First-principles data

ordered W$_{0.75}$Mo$_{0.25}$(100) slab (I4/mmm), 8.9 Å film
functional: DFT-r2SCAN
E$_{surf}$: 3.42 J/m^2

Cl$_{4}$CsH$_{2}$Rb(100) slab (I422), 14.3 Å film
functional: DFT (LDA)
remark: doubtful: it includes the strain energy of another functional's geometry
E$_{surf}$: 0.18 J/m^2

CoPt$_{2}$(110) slab (I4/mmm), 3.8 Å film
functional: DFT-r2SCAN
E$_{surf}$: 2.24 J/m^2

Cu$_{2}$NiPd(10-10) slab (R-3m), 6.7 Å film
functional: DFT-PBEsol
E$_{surf}$: 1.98 J/m^2

B$_{2}$Cr$_{3}$(101) slab (P4/mbm), 5.1 Å film
functional: SevenNet-l3i5 (machine-learned potential)
E$_{surf}$: 4.28 J/m^2

BaPd$_{2}$Sn$_{2}$(100) slab (P4/nmm), 4.7 Å film
functional: PET-MAD-S 1.6 (machine-learned potential)
E$_{surf}$: 0.73 J/m^2

CaPPt$_{3}$(100) slab (I4mm), 4.0 Å film
functional: DFT-r2SCAN
E$_{surf}$: 1.19 J/m^2

TaW$_{6}$(100) slab (I4/mmm), 4.8 Å film
functional: PET-OMAD-S (machine-learned potential)
E$_{surf}$: 4.08 J/m^2

BiSe$_{6}$Sn$_{5}$(010) slab (C2/m), 18.6 Å film
functional: PET-OMat-S (machine-learned potential)
E$_{surf}$: 0.22 J/m^2

Na$_{4}$O$_{5}$U(001) slab (I4/m), 4.6 Å film
functional: r2SCAN+D3(BJ)
remark: doubtful: it includes the strain energy of another functional's geometry
E$_{surf}$: 0.75 J/m^2

HfNb$_{2}$Sn(010) slab (P2$_{1}$/m), 7.2 Å film
functional: DFT-PBEsol
E$_{surf}$: 2.17 J/m^2

strontium pyrovanadate (Sr$_{2}$V$_{2}$O$_{7}$) (C2/m), (110) surface plane, 5.9 Å film
functional: DFT-HSE06
E$_{surf}$: 0.55 J/m^2

AgAuZr$_{2}$(110) slab (P4/mmm), 8.6 Å film
functional: EAM (force field)
E$_{surf}$: 1.32 J/m^2

Br$_{6}$CsSbSn(11-20) slab (P312), 7.4 Å film
functional: vdW-DF-cx
remark: doubtful: it includes the strain energy of another functional's geometry
E$_{surf}$: 0.16 J/m^2

Al$_{2}$CaGa$_{2}$(100) slab (P4/nmm), 6.4 Å film
functional: DFT-HSE06
remark: doubtful: it includes the strain energy of another functional's geometry
E$_{surf}$: 0.84 J/m^2

KCN (Cc), (010) surface, 6.5 Å film
functional: DFT (LDA)
remark: doubtful: it includes the strain energy of another functional's geometry
E$_{surf}$: 0.29 J/m^2

Ag$_{8}$Pt(001) slab (I4/mmm), 6.0 Å film
functional: DFT-HSE06
remark: doubtful: it includes the strain energy of another functional's geometry
E$_{surf}$: 0.97 J/m^2

CaSn$_{2}$Te$_{3}$(100) slab (Immm), 11.2 Å film
functional: MS1
remark: doubtful: it includes the strain energy of another functional's geometry
E$_{surf}$: 0.38 J/m^2

AlInPSb(11-20) slab (R3m), 4.2 Å film
functional: PET-OMat-S (machine-learned potential)
E$_{surf}$: 0.28 J/m^2

ordered Hf$_{0.5}$Zr$_{0.5}$Ge(010) slab (Pmc2$_{1}$), 16.0 Å film
functional: DFT-r2SCAN
E$_{surf}$: 2.21 J/m^2

Ga$_{2}$Ir(10-10) slab (P-62m), 18.4 Å film
functional: DFT-r2SCAN
E$_{surf}$: 1.41 J/m^2

FePd$_{4}$(110) slab (I4/m), 4.3 Å film
functional: DFT-PBEsol
E$_{surf}$: 2.14 J/m^2

FeTa$_{2}$V(110) slab (P4/mmm), 8.7 Å film
functional: DFT-PBEsol
E$_{surf}$: 2.88 J/m^2

AuBa$_{2}$IO$_{2}$(11-20) slab (R-3m), 4.3 Å film
functional: DFT-r2SCAN
E$_{surf}$: 0.41 J/m^2